DFT results

Within r²SCAN+rVV10, NpCl3F [C2/m, no. 12] is found to have an E_vac − E_CBM (monolayer) of 6.03 eV, a net moment μ_net of the free-standing layer of 3 μB per formula unit and a layer height h from lowest to highest nucleus of 3.28 Å.